DFT results

tetragonal (P42/nmc) HfO2 with Ca on 9.38% of the cation sites and compensating vacancies on 4.69% of the O sites, stress-free, one quasi-random Hf29Ca3O61 cell; hybrid DFT (HSE06) (remark: not checked against measurements; the tetragonal cell is distorted, and is tetragonal only on average; nearer to cubic than to tetragonal); shortest lattice parameter of the pseudocubic cell: 5.114 Å; middle pseudocubic lattice parameter: 5.118 Å; longest cell edge in the pseudocubic setting: 5.122 Å
In2O3 with an amorphous structure, O atom (bonded to 3 In at 1.99 to 2.11 Å), sample 3, generated by quenching, no defect introduced; r²SCAN with semicore states (remark: such values missed their lab check; a learned potential made the glass); ¹⁷O quadrupolar coupling constant C_Q: 5.04 MHz